monoclinic C14H18Br4GeN2 (C2/m, #12) by r²SCAN+rVV10 → energy above hull (E_hull) 139 meV/atom, cohesive energy per atom 4.52 eV per atom, density 2.32 g/cc
trigonal ZnFe2 (P-3m1, #164) by DFT (r2SCAN) → stiffness coefficient c11 278 GPa, stiffness coefficient c12 99.7 GPa, stiffness coefficient c13 58.5 GPa, stiffness coefficient c33 319 GPa, stiffness coefficient c44 61.4 GPa, stiffness coefficient c14 -54.2 GPa
tetragonal In3TaZr4 (I4/mmm, #139) by DFT (r2SCAN) → ΔHf -0.29 eV per atom
gamma-AgMgSb, 121Sb Mössbauer parameters by r²SCAN+rVV10 → Sb IS vs. InSb 0.77 mm/s, Sb Mössbauer quadrupole coupling constant e²qQ 0.00 mm/s
monoclinic La2LiAsO6 (C2/m, #12) by DFT (r2SCAN) → atomic volume 11.4 Å^3/atom
BaZrSe3 (Pnma) by r²SCAN+rVV10 → shortest Zr–Se distance 2.66 Å, shortest Ba–Se distance 3.26 Å
triclinic In2Ba2Sb2P (P-1, #2) by r²SCAN+rVV10 → mean interband ε″ (800–2500 nm) 17
C10H14ClNO3 (P21) by r²SCAN+rVV10 → shortest H–O distance 0.98 Å, shortest H–N distance 1.03 Å, shortest C–H distance 1.08 Å, shortest C–O distance 1.21 Å, shortest C–C bond length 1.39 Å, shortest H–Cl distance 2.11 Å